Simulation summary

With PET-OMAD-S (machine-learned potential), we obtain for C1 Hf3 N2 (P6₃22) (remark: without LO-TO splitting) a highest zone-center phonon of 691 cm-1.
With PBEsol, we obtain for a neutral Cd-on-Mg antisite defect in ordered Mg₀.₅Cd₀.₅Te (P-4m2) (32-atom cell, from the pure elements) a formation energy of 0.88 eV.